{"formula": "alpha-VNaO2", "xc": "r²SCAN", "ferromagnetic stabilization energy relative to the lowest competing magnetic order [meV per magnetic atom]": -50}